crystal  space group  case  method  remark  surface energy γ [J/m²]
KCuTe  No. 187  (11-20) facet, slab thickness = 15.4 Å  HISS  doubtful: it includes the strain energy of another functional's geometry  0.4
TiTa4W5  No. 123  (1 1 0) facet, slab thickness = 4.5 Å  HSE06  doubtful: it includes the strain energy of another functional's geometry  3.1
LiBa2CuP2  P-6m2  (11-20) surface, 6.4 Å film  HISS  doubtful: it includes the strain energy of another functional's geometry  0.8
V3B3C  No. 63  (0 0 1) facet, slab thickness = 7.4 Å  r2SCAN  -  3.6
Ti2CrZn  No. 123  (1 1 0) facet, slab thickness = 6.5 Å  r²SCAN+rVV10  -  2.5
CaRuSn  No. 129  (1 0 0) facet, slab thickness = 13.5 Å  PET-OMAD-S (machine-learned potential)  -  1.2
Rh4Ni3Ge  I4/mmm  (100) surface, 5.7 Å film  PET-OMat-S (machine-learned potential)  -  1.9
ordered In0.8Al0.2As0.4Sb0.6  No. 44  (1 0 0) facet, slab thickness = 8.9 Å  LDA  doubtful: it includes the strain energy of another functional's geometry  0.6
MgCuAs  No. 156  (11-20) facet, slab thickness = 8.2 Å  PBEsol  -  0.9
V5Mo4Rh  No. 123  (1 1 0) facet, slab thickness = 8.6 Å  HSE12s  doubtful: it includes the strain energy of another functional's geometry  2.9
ordered Cd0.5Zn0.5Se  No. 31  (1 0 0) facet, slab thickness = 6.2 Å  optPBE-vdW  -  0.4
Zr3RuFe2  No. 123  (1 0 1) facet, slab thickness = 12.0 Å  PET-OMat-S (machine-learned potential)  -  2.2
ThPo2Br2  No. 12  (0 0 1) facet, slab thickness = 13.5 Å  PBEsol  -  0.1
ordered Sc0.4In0.4Ga0.2N  No. 71  (0 1 0) facet, slab thickness = 4.6 Å  HSE06  -  0.9
KLaNb2O6  No. 121  (1 0 0) facet, slab thickness = 8.5 Å  PBEsol  -  1.3
Cd3O2S  No. 9  (0 1 0) facet, slab thickness = 5.7 Å  HSE06  -  0.5
MgAuCu2  No. 139  (1 0 0) facet, slab thickness = 3.9 Å  r2SCAN  -  1.3
ScAlN2  P4/nmm  (001) surface, 8.4 Å film  PBEsol  -  1.1
Mg2Au4AgAl  R-3m  (11-20) surface, 4.5 Å film  PBEsol  -  1.0
Ca2Pd3  No. 64  (1 1 0) facet, slab thickness = 7.0 Å  MS-PBEl  doubtful: it includes the strain energy of another functional's geometry  1.1
Y2CuAl3  No. 156  (11-20) facet, slab thickness = 8.9 Å  HISS  doubtful: it includes the strain energy of another functional's geometry  1.5
ZrNi3Ge2  P63/mmc  (10-10) surface, 10.3 Å film  LDA  doubtful: it includes the strain energy of another functional's geometry  2.4
Ti4TaRu5  No. 123  (1 1 0) facet, slab thickness = 8.7 Å  HSE06  doubtful: it includes the strain energy of another functional's geometry  2.8
LiLuSTe  No. 156  (11-20) facet, slab thickness = 8.2 Å  AM05  doubtful: it includes the strain energy of another functional's geometry  0.6